DFT results

[r2SCAN] Ti2MnH6 [Fm-3m]: volume = 7 Å^3/atom
[HSE06] half-Heusler TiPdSn [F-43m]: volume = 19 Å^3/atom
[r2SCAN] Ni2In5Sn [P-4m2]: volume = 22 Å^3/atom
[r2SCAN+rVV10] Mn4ThN4 [I4/m]: volume = 12 Å^3/atom
[r2SCAN] Li3V4As4 [P4mm]: volume = 18 Å^3/atom
[r2SCAN+U] K2CaCoF6 [P4/mmm]: volume = 15 Å^3/atom
[r2SCAN] Ba3Nb2Mo2O12 [P4/mmm]: volume = 14 Å^3/atom
[r2SCAN+rVV10] KZnSb2 [P4/nmm]: volume = 30 Å^3/atom